Task: estimate the DFT-r2SCAN result for NpO6PtRb2 (space group I4/mmm, no. 139).
Answer: Rb 4p electron count per atom (filled states) 6.0, centre of gravity of the occupied Rb 4p states with respect to the Fermi energy -10.29 eV, Pt 5d electron count per atom (filled states) 7.7, centre of gravity of the occupied Pt 5d states with respect to the Fermi energy -3.57 eV, Np 6d electron count per atom (filled states) 1.8 and centre of gravity of the occupied Np 6d states with respect to the Fermi energy -4.64 eV

Task: estimate the r2SCAN+U result for CsF8Np2 (space group C2/m, no. 12).
Answer: Cs 5p electron count per atom (filled states) 5.9, centre of gravity of the occupied Cs 5p states with respect to the Fermi energy -7.62 eV, Np 6d electron count per atom (filled states) 1.0, centre of gravity of the occupied Np 6d states with respect to the Fermi energy -6.27 eV, Np 5f electron count per atom (filled states) 3.8 and centre of gravity of the occupied Np 5f states with respect to the Fermi energy -1.39 eV

Task: estimate the r2SCAN+rVV10 result for AsBi2PSr6 (space group P21/c, no. 14).
Answer: Bi 6s electron count per atom (filled states) 1.8, occupied Bi 6s band center relative to the valence band maximum -9.45 eV, Bi 6p electron count per atom (filled states) 4.9, occupied Bi 6p band center relative to the valence band maximum -0.83 eV, As 4s electron count per atom (filled states) 1.8 and occupied As 4s band center relative to the valence band maximum -9.09 eV

Task: estimate the r2SCAN+rVV10 result for C21H14FIO2S (space group P-1, no. 2).
Answer: C 2p electron count per atom (filled states) 2.8, occupied C 2p band center relative to the valence band maximum -5.19 eV, H 1s electron count per atom (filled states) 0.7, occupied H 1s band center relative to the valence band maximum -6.03 eV, O 2p electron count per atom (filled states) 4.4 and occupied O 2p band center relative to the valence band maximum -4.38 eV

Task: estimate the DFT-r2SCAN result for CaO2 (space group Cmcm).
Answer: O 2p electron count per atom (filled states) 4.7 and occupied O 2p band center relative to the valence band maximum -3.27 eV

Task: estimate the r2SCAN+rVV10 result for Cs3La2Se6Y (space group C2/m, no. 12).
Answer: Cs 5p electron count per atom (filled states) 6.0, occupied Cs 5p band center relative to the valence band maximum -7.96 eV, La 5d electron count per atom (filled states) 1.7, La 4f electron count per atom (filled states) 0.2, occupied La 4f band center relative to the valence band maximum -0.63 eV and Y 4d electron count per atom (filled states) 1.7

Task: estimate the DFT-r2SCAN result for FeGa2Hf (space group Pnma, no. 62).
Answer: Hf 5d electron count per atom (filled states) 3.1, centre of gravity of the occupied Hf 5d states with respect to the Fermi energy -2.30 eV, Fe 3d electron count per atom (filled states) 6.8, centre of gravity of the occupied Fe 3d states with respect to the Fermi energy -2.36 eV, Ga 4s electron count per atom (filled states) 1.1 and centre of gravity of the occupied Ga 4s states with respect to the Fermi energy -6.86 eV

Task: estimate the r2SCAN+rVV10 result for C16H12Cd3N2O16 (space group P-1).
Answer: C 2p electron count per atom (filled states) 2.4, occupied C 2p band center relative to the valence band maximum -5.26 eV, O 2p electron count per atom (filled states) 4.8 and occupied O 2p band center relative to the valence band maximum -3.05 eV

Q: What does DFT-r2SCAN give for O4SnZr (space group C2/c, no. 15)?
A: The O 2p electron count per atom (filled states) is 5.0 and the occupied O 2p band center relative to the valence band maximum is -2.20 eV.

Task: estimate the DFT-r2SCAN result for AlB6Ba7O18 (space group R-3, no. 148).
Answer: Ba 5p electron count per atom (filled states) 5.9, centre of gravity of the occupied Ba 5p states with respect to the Fermi energy -10.46 eV, Al 3p electron count per atom (filled states) 0.8, centre of gravity of the occupied Al 3p states with respect to the Fermi energy -5.07 eV, B 2p electron count per atom (filled states) 1.1 and centre of gravity of the occupied B 2p states with respect to the Fermi energy -3.90 eV

Q: What does DFT-r2SCAN give for In8La2Rh (space group P4/mmm, no. 123)?
A: The In 5s electron count per atom (filled states) is 1.1, the centre of gravity of the occupied In 5s states with respect to the Fermi energy is -5.40 eV, the In 5p electron count per atom (filled states) is 1.8 and the centre of gravity of the occupied In 5p states with respect to the Fermi energy is -2.78 eV.

Q: What does r2SCAN+rVV10 give for C11H16N2O3 (space group P-1, no. 2)?
A: The N 2p electron count per atom (filled states) is 3.5 and the occupied N 2p band center relative to the valence band maximum is -5.78 eV.

Task: estimate the r2SCAN+rVV10 result for C15H19ClN2Pd (space group P-1, no. 2).
Answer: C 2p electron count per atom (filled states) 2.8, occupied C 2p band center relative to the valence band maximum -5.48 eV, Cl 3p electron count per atom (filled states) 5.6 and occupied Cl 3p band center relative to the valence band maximum -2.56 eV

Q: What does r2SCAN+rVV10 give for Pb5CdTe6 (space group C2/m)?
A: The Pb 6s electron count per atom (filled states) is 1.9, the occupied Pb 6s band center relative to the valence band maximum is -7.62 eV, the Pb 6p electron count per atom (filled states) is 1.8, the Cd 4d electron count per atom (filled states) is 10, the occupied Cd 4d band center relative to the valence band maximum is -8.71 eV and the Te 5s electron count per atom (filled states) is 1.8.

Q: What does DFT-r2SCAN give for Rb2LuSi4O10F (space group P21/m)?
A: The Si 3p electron count per atom (filled states) is 0.9, the occupied Si 3p band center relative to the valence band maximum is -4.55 eV, the O 2p electron count per atom (filled states) is 5.2, the occupied O 2p band center relative to the valence band maximum is -2.57 eV, the F 2p electron count per atom (filled states) is 5.6 and the occupied F 2p band center relative to the valence band maximum is -3.17 eV.

Q: What does DFT-r2SCAN give for BaCaO3Pd (space group C2/m, no. 12)?
A: The Ba 5p electron count per atom (filled states) is 5.8, the occupied Ba 5p band center relative to the valence band maximum is -11.73 eV, the Pd 4d electron count per atom (filled states) is 8.6, the occupied Pd 4d band center relative to the valence band maximum is -2.68 eV, the O 2p electron count per atom (filled states) is 5.2 and the occupied O 2p band center relative to the valence band maximum is -2.72 eV.

Q: What does DFT-r2SCAN give for YNiCuSn (space group F-43m)?
A: The Y 4d electron count per atom (filled states) is 2.5, the centre of gravity of the occupied Y 4d states with respect to the Fermi energy is -2.61 eV, the Ni 3d electron count per atom (filled states) is 9.0, the centre of gravity of the occupied Ni 3d states with respect to the Fermi energy is -1.46 eV, the Cu 3d electron count per atom (filled states) is 9.7 and the centre of gravity of the occupied Cu 3d states with respect to the Fermi energy is -3.30 eV.

Q: What does DFT-r2SCAN give for Sc3Co2Ru (space group P4/mmm)?
A: The Sc 3d electron count per atom (filled states) is 1.9, the centre of gravity of the occupied Sc 3d states with respect to the Fermi energy is -1.71 eV, the Co 3d electron count per atom (filled states) is 7.9, the centre of gravity of the occupied Co 3d states with respect to the Fermi energy is -1.58 eV, the Ru 4d electron count per atom (filled states) is 7.6 and the centre of gravity of the occupied Ru 4d states with respect to the Fermi energy is -1.78 eV.

Task: estimate the DFT-r2SCAN result for Ag3CuLa2 (space group Fmmm, no. 69).
Answer: La 5d electron count per atom (filled states) 2.3, centre of gravity of the occupied La 5d states with respect to the Fermi energy -2.06 eV, La 4f electron count per atom (filled states) 0.1, centre of gravity of the occupied La 4f states with respect to the Fermi energy -1.84 eV, Cu 3d electron count per atom (filled states) 9.7 and centre of gravity of the occupied Cu 3d states with respect to the Fermi energy -2.74 eV

Task: estimate the DFT-r2SCAN result for Al5CrSc (space group P4/mmm, no. 123).
Answer: Sc 3d electron count per atom (filled states) 2.1, centre of gravity of the occupied Sc 3d states with respect to the Fermi energy -2.16 eV, Cr 3d electron count per atom (filled states) 5.3, centre of gravity of the occupied Cr 3d states with respect to the Fermi energy -2.18 eV, Al 3p electron count per atom (filled states) 2.2 and centre of gravity of the occupied Al 3p states with respect to the Fermi energy -3.39 eV

Task: estimate the DFT-r2SCAN result for SrYPd10 (space group Pmmm).
Answer: Y 4d electron count per atom (filled states) 1.7, centre of gravity of the occupied Y 4d states with respect to the Fermi energy -2.63 eV, Pd 4d electron count per atom (filled states) 9.3 and centre of gravity of the occupied Pd 4d states with respect to the Fermi energy -2.60 eV

Q: What does DFT-r2SCAN give for AmO6RaSbSr (space group P-1, no. 2)?
A: The Am 6d electron count per atom (filled states) is 1.4, the occupied Am 6d band center relative to the valence band maximum is -4.78 eV, the Am 5f electron count per atom (filled states) is 6.3, the occupied Am 5f band center relative to the valence band maximum is -0.89 eV, the Sb 5s electron count per atom (filled states) is 0.7 and the occupied Sb 5s band center relative to the valence band maximum is -9.50 eV.

Q: What does r2SCAN+rVV10 give for Cs2KIrI6 (space group Fm-3m)?
A: The Cs 5p electron count per atom (filled states) is 6.0, the occupied Cs 5p band center relative to the valence band maximum is -7.67 eV, the K 3p electron count per atom (filled states) is 6.0, the occupied K 3p band center relative to the valence band maximum is -13.65 eV, the Ir 5d electron count per atom (filled states) is 8.0 and the occupied Ir 5d band center relative to the valence band maximum is -1.99 eV.

Q: What does r2SCAN+U give for Yb2CuGe4O12 (space group P-1)?
A: The Ge 4s electron count per atom (filled states) is 0.5, the occupied Ge 4s band center relative to the valence band maximum is -7.48 eV, the Ge 4p electron count per atom (filled states) is 1.0, the occupied Ge 4p band center relative to the valence band maximum is -4.39 eV, the O 2p electron count per atom (filled states) is 5.0 and the occupied O 2p band center relative to the valence band maximum is -2.64 eV.